Computed values

Within WC, Ga2LuScO6 (space group Cm) (remark: doubtful: it includes the strain energy of another functional's geometry) is found to have an excess enthalpy over a mechanical mixture of Cm GaLuO3 and Cm GaScO3 of -12.74 meV atom⁻¹.
CuAu3Ag2Sn2 (space group Pn-3m) was studied in r²SCAN (remark: doubtful: the cell and its end members may not have kept one structure), where its excess enthalpy over a mechanical mixture of Fm-3m Cu2AgSn and Fm-3m Au2AgSn equals 30.39 meV atom⁻¹.
A neutral N vacancy (site 2 of 2) in Ti2HfCN2 (space group Imm2) (30-atom cell, from the pure elements) was studied in GGA-PBEsol, where its defect formation energy equals 2.91 eV.
Within r²SCAN, the (010) surface of orthorhombic WRuO4 (space group #65) (3.4 Å thin film) is found to have a vacuum work function of 5.86 eV.
The (010) surface of orthorhombic TaNbAsP (space group #44) (3.4 Å thin film) was studied in vdW-DF-cx (remark: doubtful: it includes the strain energy of another functional's geometry), where its surface energy γ equals 2.21 J m-2.
The point defect Pb_Ti (next to 4 C and 2 N) in monoclinic Ti5C2N3 (space group #12) (substitution level 1/15) was studied in GGA-PBE, where its length of lattice vector a equals 10.15 angstrom, its length of lattice vector b equals 3.064 angstrom, its length of lattice vector c equals 7.518 angstrom, its ⟨d⟩ from the doped site to its 6 NNs equals 2.295 angstrom and its ΔV/V (per-atom volumes) equals 3.784 %.
The point defect Te_P in gallium phosphide (GaP) (substitution level 1/16) was studied in GGA-PBE, where its length of lattice vector a equals 5.560 angstrom, its ⟨d⟩ from the doped site to its 4 NNs equals 2.692 angstrom and its ΔV/V (per-atom volumes) equals 3.248 %.
Within GGA-PBE, the point defect Ge_Sb (next to 2 Al and 2 In) in tetragonal InGaAl2Sb4 (space group #115) (doped with 6.25% germanium) is found to have a length of lattice vector a of 4.436 angstrom, a length of lattice vector c of 12.67 angstrom, a ⟨d⟩ from the doped site to its 4 NNs of 2.588 angstrom and a ΔV/V (per-atom volumes) of -1.319 %.